DFT results

crystal  space group  case  theory  remark  formation enthalpy [eV]
gamma-HMnO$_{2}$  -  neutral V$_\text{O}$ (3-fold site), 32-atom cell, from the pure elements  DFT-PBEsol  -  4.05
SiP$_{2}$  Pbam  neutral Si$_\text{i}$, 48-atom cell, P-rich  PBE+D3(BJ)  doubtful  2.63
B3 TiC  -  neutral C$_\text{i}$, 54-atom cell, Ti-rich  DFT-r2SCAN  doubtful: it includes the strain energy of another functional's geometry  1.70
Zr3TiN4  Pm-3m  neutral N vacancy (next to 2 Ti and 4 Zr), 32-atom cell, from the pure elements  PET-OMat-S (machine-learned potential)  -  3.05
Ti3Sn  Pm-3m  neutral Ti-on-Sn antisite, 32-atom cell, Sn-rich  DFT-PBE  doubtful: it includes the strain energy of another functional's geometry  1.14
Li$_{4}$Cl$_{3}$Br  R-3m  neutral Cl$_\text{Br}$, 32-atom cell, from the pure elements  DFT-PBEsol  doubtful: it includes the strain energy of another functional's geometry  -0.36
MnAu2  I4/mmm  neutral Au vacancy, 27-atom cell, Mn-rich  DFT-r2SCAN  doubtful: it includes the strain energy of another functional's geometry  0.66
In$_{4}$Ga$_{3}$As$_{7}$  P1  neutral V$_\text{As}$ (next to 2 Ga and 2 In), 28-atom cell, from the pure elements  DFT-PBE  doubtful: it includes the strain energy of another functional's geometry  2.15
HCdOCl  P6$_{3}$mc  neutral Cd$_\text{i}$, 32-atom cell, from the pure elements  DFT-PBEsol  -  2.21
GaAl$_{3}$As$_{4}$  P1  neutral V$_\text{Al}$ (site 3 of 3), 32-atom cell, from the pure elements  revTPSS  doubtful: it includes the strain energy of another functional's geometry  3.93
MgAg$_{3}$  I4/mmm  neutral Mg$_\text{Ag}$ (site 1 of 2), 32-atom cell, Ag-rich  PBE+D3(BJ)  doubtful: it includes the strain energy of another functional's geometry  0.53
Al$_{2}$AsP  P-4m2  neutral V$_\text{P}$, 32-atom cell, from the pure elements  revPBE  doubtful: it includes the strain energy of another functional's geometry  4.22